Calculated properties

formula  case  theory  remark  thermochemical threshold energy at 0 K [eV]
gas-phase electron-impact dissociative ionization ZrBr4 + e⁻ → Br⁺ + ZrBr3 + 2e⁻  -  r2SCAN-D4//ωB97X-D3(BJ)  not checked against measurements  16.09
gas-phase ion-pair formation e⁻ + Fe(C4H6)(CO) → Fe(CO)⁻ + 1,3-C4H6⁺ + e⁻  ligand: butadiene  r2SCAN-D4//ωB97X-D3(BJ)  not checked against measurements  10.35
gas-phase dissociative electron attachment e⁻ + SiMeBr2 → SiBr2⁻ + CH3  -  CCSD(T)//ωB97X-D3(BJ)  not checked against measurements  0.57
the gas-phase dissociative ionization e⁻ + OCH2CF3 → CF3CH2⁺ (rearranged) + O + 2 e⁻  parent molecule: 2,2,2-trifluoroethoxyl radical  r2SCAN-D4//ωB97X-D3(BJ)  not checked against measurements  12.95
the gas-phase ion-pair formation e⁻ + GeHMe → GeH⁺ + CH3⁻ + e⁻  -  CCSD(T)//ωB97X-D3(BJ)  not checked against measurements  10.40
e + HfF3(NH2) → F + HfF2(NH2)+ + 2e (dissociative ionization, gas phase)  -  PBE0-D3(BJ)//ωB97X-D3(BJ)  not checked against measurements  13.93
the gas-phase dissociative ionization e⁻ + Fe(CO)3(CNMe) → Fe(CO)2(CNMe) + CO⁺ + 2 e⁻  CNMe: methyl isocyanide  r2SCAN-D4//ωB97X-D3(BJ)  not checked against measurements; the double hybrid and the other functionals disagree; a ground state's spin is unsure  15.50
gas-phase dissociative electron attachment e⁻ + HNEt2 → CH3CH2NHCH2CH2 + H⁻  parent molecule: diethylamine  PBE0-D3(BJ)//ωB97X-D3(BJ)  not checked against measurements  3.57
the gas-phase ion-pair formation e⁻ + InCpMe2 → InMe2⁺ + Cp⁻ + e⁻  -  r2SCAN-D4//ωB97X-D3(BJ)  not checked against measurements  6.64
GeI3⁻ formation by electron attachment to gas-phase GeI4 with loss of a neutral iodine atom  -  B2GP-PLYP-D3(BJ)//ωB97X-D3(BJ)  not checked against measurements  -1.36
gas-phase dissociative ionization e⁻ + Ti(SiH3)(OMe)3 → Ti(SiH3)(OMe)2 + OCH3⁺ (rearranged) + 2 e⁻  -  B2GP-PLYP-D3(BJ)//ωB97X-D3(BJ)  not checked against measurements  11.72
electron-attachment-induced cleavage of vapor-phase TiF2(NH2) into neutral TiF(NH2) and the atomic fluorine anion  -  CCSD(T)//ωB97X-D3(BJ)  not checked against measurements  3.30
dissociative (e,2e) ionization of gas-phase AlCl3(PH3) to PH3⁺ and neutral AlCl3  -  CCSD(T)//ωB97X-D3(BJ)  not checked against measurements  10.57
the gas-phase dissociative electron attachment e⁻ + InMe2(CH2Ph) → InMe(CH2Ph)⁻ + CH3  -  ωB97M-V//ωB97X-D3(BJ)  not checked against measurements  1.08
the gas-phase dissociative ionization e⁻ + P(OH) → P + OH⁺ + 2 e⁻  -  PBE0-D3(BJ)//ωB97X-D3(BJ)  not checked against measurements  16.72
gas-phase dissociative ionization e⁻ + Rh(EtCp)(C2H4)2 → Rh(C2H4)2⁺ + EtCp + 2 e⁻  -  r2SCAN-D4//ωB97X-D3(BJ)  not checked against measurements; a ground state's spin is unsure  10.23